We ran PBE+D3(BJ) on a 2D sheet of InS [P63/mmc] (1-layer) and found that its cleavage energy is 0.29 J/m².
We ran PBEsol+D3(BJ) on a 2D sheet of GaS [R-3m] (4 ML) and found that its cleavage energy is 0.46 J/m².
We ran r2SCAN+D3(BJ) on a sheet of NbOI2 [C2] (1 layer) and found that its cleavage energy is 0.26 J/m².
We ran MACE-MPA-0+D3(BJ) (machine-learned potential) on a sheet of 1T-HfSe2 [P-3m1] (4 layers) and found that its cleavage energy is 0.49 J/m².
We ran PET-OMAD-S+D3(BJ) (machine-learned potential) on a 2D sheet of BiSbTe3 [P21/m] (1-layer) and found that its cleavage energy is 0.75 J/m².
When a 2D sheet of In3Se2S [Cm] (2 ML) is calculated with r2SCAN+D3(BJ), the cleavage energy is 0.26 J/m².
We ran PET-MAD-S 1.6+D3(BJ) (machine-learned potential) on a 2D sheet of CdCl2-type MgCl2 (3 ML) and found that its cleavage energy is 0.23 J/m².
We ran DFT (PBE) on a 2D sheet of C [Fmmm] (4 ML) (remark: doubtful: it includes the strain energy of another functional's geometry) and found that its cleavage energy is -0.09 J/m².
We ran r2SCAN+rVV10 on a 2D sheet of GeBiSbTe4 [R3m] (2 ML) and found that its cleavage energy is 0.33 J/m².
We ran PBE+D3(BJ) on a 2D sheet of Ga2TeSe [R3m] (1-layer) and found that its cleavage energy is 0.31 J/m².
When a 2D sheet of NbS2 [P-3m1] (2 ML) is calculated with PBE+D3(BJ), the cleavage energy is 0.64 J/m².
When a sheet of 1T-TiSSe [P3m1] (1 layer) is calculated with DFT (PBEsol) (remark: doubtful: it includes the strain energy of another functional's geometry), the cleavage energy is 0.10 J/m².
When a 2D sheet of LiOH [P4/nmm] (3 ML) is calculated with DFT-LDA, the cleavage energy is 0.32 J/m².
When a sheet of MoReS4 [Cm] (2 layers) is calculated with PBE+D3(BJ), the cleavage energy is 0.59 J/m².
When a sheet of LaYGeI2 [R3m] (1 layer) is calculated with MACE-MPA-0+D3(BJ) (machine-learned potential), the cleavage energy is 0.31 J/m².
When a 2D sheet of beta-H2NiO2 (4 ML) is calculated with r2SCAN+rVV10, the cleavage energy is 0.72 J/m².
We ran rev-vdW-DF2 on a 2D sheet of BN [P-6m2] (3 ML) and found that its cleavage energy is 0.38 J/m².
When a 2D sheet of PbCdTe2 [P63mc] (1-layer) is calculated with rVV10, the cleavage energy is 0.82 J/m².
We ran MACE-MPA-0+D3(BJ) (machine-learned potential) on a sheet of CdCl2 [R-3m] (1 layer) and found that its cleavage energy is 0.19 J/m².
When a sheet of In3Ga3Se4Te2 [Cm] (2 layers) is calculated with PET-OMat-S+D3(BJ) (machine-learned potential), the cleavage energy is 0.31 J/m².
We ran rVV10 on a 2D sheet of 2H-WTe2 (2 ML) and found that its cleavage energy is 0.47 J/m².
When a 2D sheet of BiSbSe2Te [R3m] (2 ML) is calculated with PET-OMat-S+D3(BJ) (machine-learned potential), the cleavage energy is 0.41 J/m².
We ran MACE-MPA-0+D3(BJ) (machine-learned potential) on a 2D sheet of Bi2Sb2S3Te3 [C2/m] (2 ML) and found that its cleavage energy is 0.39 J/m².
We ran PET-OMAD-S+D3(BJ) (machine-learned potential) on a 2D sheet of ScSbSeTe2 [R3m] (3 ML) and found that its cleavage energy is 0.78 J/m².